Simulation summary

crystal	space group	system	theory	remark	result	measured
intermetallic TaNb₂Hg₆In₃	Cmmm	-	r2SCAN+D3(BJ)+SOC	-	formation energy 0.18 eV per atom	-
intermetallic LaYCu₂Ga₆	Amm2	-	PBEsol	without LO-TO splitting	highest zone-center phonon 267 cm⁻¹	-
Zr3TiIn2C2	P3m1	-	HSE06	-	formation energy -0.83 eV per atom	-
platinum disulfide	R-3m	biaxial ε∥ = -2.4%, (0001) plane	HSE06+D3(BJ)	-	computed band gap 1.47 eV	unstrained PtS2 (P-3m1): band gap = 0.95 eV (layer-type structure)
intermetallic Nb₂V₃Ni	R-3m	-	PET-OMat-S (machine-learned potential)	-	elastic constant C44 55.84 GPa; Poisson's ratio (Hill average) 0.357; longitudinal speed of sound in a polycrystal 5.673 km/s; transverse speed of sound in a polycrystal 2.677 km/s; elastic Debye temperature 365.8 K	-
BiFe₂SbO₈	Immm	under uniaxial strain of +2.4% in the [100] direction, other dimensions fixed	PBEsol	without LO-TO splitting	highest zone-center phonon 672 cm⁻¹	-
yttrium tin carbide (Y₂SnC)	R-3m	-	r2SCAN+SOC	-	formation energy -0.71 eV per atom	-
lithium gallate	I-42d	-	HSE06	-	computed smallest direct gap 5.032 eV	LiGaO2 (Pna21): band gap = 5.2 eV
intermetallic BaCa	Pmmn	-	HSE12s	-	computed band gap 0.00 eV	-
CuPt-ordered AlGaAs₂	R3m	-	PBEsol	-	formation energy -0.37 eV per atom	-
intermetallic Ag₂CuAl	P4mm	-	r²SCAN	-	phonon-limited resistivity at 300 K 5.7 μΩ cm	-
scandium yttrium nitride (ScY₂N₃)	Immm	-	PBEsol	-	shear modulus (Hill average) 134.5 GPa; Young's modulus (Hill average) 323.3 GPa; Poisson's ratio (Hill average) 0.202; longitudinal speed of sound in a polycrystal 8.080 km/s; transverse speed of sound in a polycrystal 4.938 km/s; elastic Debye temperature 685.4 K	-
lanthanum gallium selenide (LaGaSe₂)	P2₁	biaxial ε∥ = +3%, (001) plane	HSE06	-	volume 26.2 Å³ per atom	-
vanadium silicide (V₅Si)	Cmmm	-	r²SCAN	-	lattice constant a 4.074 Å; lattice constant b 12.28 Å; lattice constant c 3.122 Å; density 6.013 g/cm³; mean distance to the nearest neighbour 2.536 Å	-
WNi3	P63/mmc	-	r²SCAN	-	phonon-limited resistivity at 300 K 39.8 μΩ cm	-
HgRb₂GeSe₄	I-42m	-	PET-OMat-S (machine-learned potential)	-	lowest optical phonon at the zone centre (negative if imaginary) 35.57 cm⁻¹	-
Ru4Zr3Ge	Im-3m	-	PET-OMat-S (machine-learned potential)	-	transverse speed of sound in a polycrystal 2.962 km/s; elastic Debye temperature 387.4 K	-
titanium zinc antimonide (TiZn₂Sb)	P4/mmm	-	LDA	-	volume 16.1 Å³ per atom	-
intermetallic Au₃Cu₅	Cmmm	at a pressure of 3 GPa	PBEsol	without LO-TO splitting	highest zone-center phonon 224 cm⁻¹	-
intermetallic TaAu₃	Pmmn	-	PBEsol	-	lowest optical phonon at the zone centre (negative if imaginary) 58.03 cm⁻¹	-
KHSe	R3m	-	PBEsol	-	electron effective mass 0.31 electron masses	-
potassium hexafluoroarsenate	R-3	fixed KPF₆ cell	optB88-vdW	-	computed band gap 5.08 eV	-
TaHf₂Se₃Te₃	P3m1	-	rVV10	-	lowest optical phonon at the zone centre (negative if imaginary) 18.01 cm⁻¹	-
CdHgZn2Te4	P-42m	-	SOGGA	without LO-TO splitting	highest zone-center phonon 173 cm⁻¹	-
manganese aluminum silicide (MnAlSi)	I4mm	-	BEEF-vdW	doubtful	hole mass (harmonic mean over directions) 1.138 m_e	-
IrCdRbBr₄Cl₂	C2	biaxial ε∥ = +1.2%, (100) plane	r²SCAN	-	static dielectric constant 5.9	-
MgZrIrIn	F-43m	+3% uniaxial strain along [110]	PBEsol	doubtful	static dielectric constant 38.3	-
Sr₂SH₂	I4/mmm	fixed Ba₂SH₂ cell	r²SCAN	without LO-TO splitting	highest zone-center phonon 864 cm⁻¹	-
Mg2SrBr6	P-62m	-	PBEsol	-	volume 25.9 Å³ per atom	-
iridium bismuth sulfide (IrBiS)	Pca2₁	-	PBEsol	-	bulk modulus 147 GPa	-
titanium phosphide	Fm-3m	fixed AlP cell	LDA	-	density of states within about 0.2 eV of the Fermi level 0.709 states/eV per atom; mean Fermi velocity 4.797 10⁵ m/s	-
Co2Ir	P-6m2	-	LDA	not the ground state	density of states within about 0.2 eV of the Fermi level 1.380 states/eV per atom; spin polarisation near the Fermi level 8.76 %; largest spin moment on one atom 1.590 μB	-